We ran r²SCAN on O-deficient site (V_O) with added F close to the a-HfO2/a-SiO2 interface (2.7 Å into the a-HfO2 from interface 1) (remark: one site in one model; includes a wider rearrangement of the stack; a lower structure may be missing; not checked against measurements) and found that its E_b(F) at E_F = E_V of a-HfO2 (vs. free F atom, E_b > 0 means bound) is 3.62 eV and its F binding energy with E_F at midgap of a-HfO2 (free-atom reference, positive = bound) is 5.84 eV.
We ran HSE06 on an F-decorated N vacancy near the interface of Al0.25Ga0.75N grown pseudomorphically on GaN(0001) (1.0 Å into the Al0.25Ga0.75N from interface 1, the Ga face, (0001), of GaN against Al0.25Ga0.75N) (remark: one site in one model; not checked against measurements) and found that its energy required to remove the F atom to a free neutral atom at fixed defect charge +2 is 6.19 eV, its energy required to remove the F atom to a free neutral atom at fixed defect charge +1 is 3.66 eV, its energy required to remove the F atom to a free neutral atom at fixed defect charge 0 is 4.27 eV, its energy released on binding a free F atom when E_F lies at the top of the GaN valence band is 5.68 eV, its energy released on binding a free F atom with the Fermi level in the middle of the GaN band gap is 5.01 eV and its E_bind(F) (isolated-atom reference, exothermic positive, E_F = E_CBM of GaN) is 4.26 eV.
We ran HSE06 on the F-decorated O vacancy close to the interface of Al2O3 on Ge(001) (in amorphous Al2O3, 0.4 Å from interface 1, where the upper (001) face of Ge meets Al2O3) (remark: one site in one model; includes a wider rearrangement of the stack; its depth differs with its charge; not checked against measurements) and found that its dissociation energy to release a free F atom with the Fermi level at the CBM of Ge (positive if bound) is 4.46 eV.
We ran r²SCAN on an O vacancy with added F near the interface of Al2O3 on As-terminated In0.5Ga0.5As(001) (1.8 Å into the amorphous Al2O3 from interface 1, the upper As-terminated (001) face of In0.5Ga0.5As against Al2O3) (remark: one site in one model; not checked against measurements) and found that its energy required to remove the F atom to a free neutral atom at fixed defect charge 0 is 6.05 eV, its energy required to remove the F atom to a free neutral atom at fixed defect charge -1 is 6.71 eV, its energy released on binding a free F atom when E_F lies at the top of the In0.5Ga0.5As valence band is 6.27 eV, its energy released on binding a free F atom with the Fermi level in the middle of the In0.5Ga0.5As band gap is 6.17 eV and its E_bind(F) (isolated-atom reference, exothermic positive, E_F = E_CBM of In0.5Ga0.5As) is 6.08 eV.
We ran HISS on a Si dangling bond (backed by two Si and one Ge, a centre of the Pb family) with added F near the interface of SiO2 on Si0.75Ge0.25(001) pseudomorphic to Si (Si0.75Ge0.25 side of interface 1, d = 0.9 Å) (remark: one site in one model; the site was built around H, so may be tight; a lower structure may be missing; not checked against measurements) and found that its energy required to remove the F atom to a free neutral atom at fixed defect charge 0 is 5.74 eV, its energy released on binding a free F atom when E_F lies at the top of the Si0.75Ge0.25 valence band is 5.74 eV, its energy released on binding a free F atom with the Fermi level in the middle of the Si0.75Ge0.25 band gap is 5.74 eV and its E_bind(F) (isolated-atom reference, exothermic positive, E_F = E_CBM of Si0.75Ge0.25) is 5.45 eV.
We ran HSE06 on O-deficient site (V_O) with added F close to the a-ZrO2/a-Al2O3 interface (5.2 Å into the a-Al2O3 from interface 1) (remark: one site in one model; a nearby site is lower; a lower state of another sort isn't counted; not checked against measurements) and found that its energy required to remove the F atom to a free neutral atom at fixed defect charge +1 is 7.21 eV and its fluorine binding energy (positive when bound, relative to the free atom) for E_F at the bottom of the conduction band of amorphous ZrO2 is 4.52 eV.
We ran r²SCAN on an N dangling bond plus added F (two Si back-bonds) near the Si3N4/GaN polar-face interfaces (1.8 Å deep in a-Si3N4 on N-face GaN (000-1), interface 2) (remark: one site in one model; the site was built around H, so may be tight; a lower structure may be missing; the passivant doesn't stay bonded at the defect; the defect moves or rebonds away from this site; not checked against measurements) and found that its energy required to remove the F atom to a free neutral atom at fixed defect charge -1 is 3.49 eV, its energy released on binding a free F atom with the Fermi level in the middle of the GaN band gap is 3.49 eV and its E_bind(F) (isolated-atom reference, exothermic positive, E_F = E_CBM of GaN) is 4.56 eV.
When a near-interface V_O–F defect in the o-Hf0.5Zr0.5O2(100)/a-SiO2 stack (1.9 Å into the a-SiO2 from interface 1) is calculated with HISS (remark: one site in one model; the defect moves or rebonds away from this site; a nearby site is lower; a lower state of another sort isn't counted; not checked against measurements), the binding energy (positive if bound) relative to a free F atom (Fermi level at the VBM of orthorhombic Hf0.5Zr0.5O2) is 2.20 eV.